## Au2CuGeP2 [Pc, No. 7]
r2SCAN+rVV10 results
average volume per atom: 18.2 A^3/atom

## AuCuNiSe [Pmm2, No. 25]
r2SCAN+rVV10 results
volumetric mass density: 10.92 g cm⁻³
energy relative to competing phases: 113 meV per atom
cohesion energy: 3.98 eV atom⁻¹
DOS(EF): 0.35 per eV per atom

## BeHgCu2O5 [P2, No. 3]
r2SCAN+rVV10 results
volumetric mass density: 7.58 g cm⁻³
energy relative to competing phases: 101 meV per atom
cohesion energy: 4.07 eV atom⁻¹

## Ru10Ti3B6 [P3m1, No. 156], treated as non-magnetic
DFT-r2SCAN results
average volume per atom: 11.4 A^3/atom

## V7NbO8 [I-42m, No. 121], (001) slab
DFT-r2SCAN results
remark: may be polar
E_surf: 1.33 J m⁻²

## Ni2Mg5CaO8 [I4/mmm, No. 139]
DFT-r2SCAN results
enthalpy of formation: -2.51 eV atom⁻¹

## LiLaO2 [P4/mmm]
DFT-r2SCAN results
average volume per atom: 12.9 A^3/atom

## Ru4V3Ta [Im-3m, No. 229]
DFT-r2SCAN results
average volume per atom: 14.1 A^3/atom

## Fe2CoCa2N3 [Immm, No. 71]
DFT-r2SCAN results
average volume per atom: 12.9 A^3/atom

## Li2O (lithium oxide) [P6_3/mmc, No. 194], (10-10) slab
DFT-r2SCAN results
E_surf: 0.10 J m⁻²

## NiSi2S5 [Pnma, No. 62]
r2SCAN+rVV10 results
enthalpy of formation: -0.54 eV atom⁻¹

## Bi3Be2 [P-3m1, No. 164], treated as non-magnetic
r2SCAN+rVV10 results
enthalpy of formation: 0.16 eV atom⁻¹